Computed values

compound; space group; system; lab value; functional; remark; result
reaction [Sn(C₂H₃N₃)(H₂O)₃]²⁺ ⇌ [Sn(C₂H₃N₃)(OH)(H₂O)₂]⁺ + H⁺ in aqueous solution; -; ligand, in any protonation state: 1,2,4-triazole; -; DLPNO-CCSD(T)/CBS//B3LYP-D4 plus ωB97M-V/SMD solvation with no outer waters and a literature proton hydration energy; "the same calculation in ωB97M-V/SMD missed its lab check; the method's mean absolute error on like measurements is 4.4 log units"; dissociation constant (pKa, 25 °C) 0.3
C40 TaSi₂; P6₂22; -; a = 4.773, c = 6.552 Å (CrSi2 type); RPBE; -; "cell length a 4.8282 angstrom; c 6.6267 angstrom"
fcc rhodium bicrystal with a Σ3 [1-10] asymmetric tilt boundary joining (55-1) and (117) planes; -; -; -; GGA-PBEsol; the same calculation in r2SCAN missed its lab check; GB energy 1.128 J/m²
shorted metal-ferroelectric-metal structure of Pca2_1 HfO₂(001) with Nb(110) as top and bottom electrodes; -; t = 8 cation planes, Nb (bcc) strained to film, abrupt, single-domain, P relative to Fm-3m fluorite; -; PBEsol on r2SCAN+rVV10 geometries; "the same calculation in r2SCAN+rVV10 missed its lab check; includes any change in the interface's bonding"; n-type SBH difference between polarization states (away from minus toward the electrode) -0.22 eV